Computed values

monoclinic TlSrC₂O₆ (space group C2/c, No. 15)
functional: r2SCAN
permittivity at 633 nm (ε1): 2.3
permittivity at 633 nm (ε2): 1.7

tetragonal Ni₂Y₂B₂CN (space group P4mm, No. 99)
functional: r2SCAN
permittivity at 633 nm (ε1): 1.2
permittivity at 633 nm (ε2): 13

orthorhombic Zn₅Ir₆Ge (space group Cmmm, No. 65)
functional: r2SCAN
permittivity at 633 nm (ε1): 2.3
permittivity at 633 nm (ε2): 11

monoclinic TaTi₅C₅ (space group C2/m, No. 12)
functional: r2SCAN
permittivity at 633 nm (ε1): 1.1
permittivity at 633 nm (ε2): 16

tetragonal Sn₂MgY (space group I-42m, No. 121)
functional: r2SCAN
permittivity at 633 nm (ε1): 4.0
permittivity at 633 nm (ε2): 32

tetragonal Au₂AgMg (space group I-4m2, No. 119)
functional: r2SCAN
permittivity at 633 nm (ε1): -17
permittivity at 633 nm (ε2): 6.1

tetragonal PdRh₄Ru (space group P4/mmm, No. 123)
functional: r2SCAN
permittivity at 633 nm (ε1): -34
permittivity at 633 nm (ε2): 30

Ni2As (space group Cmc21)
functional: r2SCAN
permittivity at 633 nm (ε1): -4.1
permittivity at 633 nm (ε2): 22

cubic Cr₃S₄ (space group Fd-3m, No. 227)
functional: r2SCAN
permittivity at 633 nm (ε1): 4.4
permittivity at 633 nm (ε2): 8.5

tetragonal La₄Sr₂Sb₃N₂ (space group I4/mmm, No. 139)
functional: r2SCAN+rVV10
permittivity at 633 nm (ε1): 9.5
permittivity at 633 nm (ε2): 5.3

orthorhombic AlW₃ (space group Cmmm, No. 65)
functional: r2SCAN
permittivity at 633 nm (ε1): 11
permittivity at 633 nm (ε2): 30

tetragonal Ir₂NbZrCa (space group I-4m2, No. 119)
functional: r2SCAN
permittivity at 633 nm (ε1): 3.7
permittivity at 633 nm (ε2): 11

La6NSe3S2 (space group C2/m)
functional: r2SCAN+rVV10
permittivity at 633 nm (ε1): -1.1
permittivity at 633 nm (ε2): 2.1

tetragonal Rh₄Ca₂Sb₃As (space group P-4m2, No. 115)
functional: r2SCAN
permittivity at 633 nm (ε1): -3.9
permittivity at 633 nm (ε2): 9.8

monoclinic V₃Hf₂Si₄ (space group P2₁/c, No. 14)
functional: r2SCAN
permittivity at 633 nm (ε1): 2.5
permittivity at 633 nm (ε2): 18

monoclinic Sn₄Mg₂Sr₃ (space group C2/m, No. 12)
functional: r2SCAN
permittivity at 633 nm (ε1): 13
permittivity at 633 nm (ε2): 22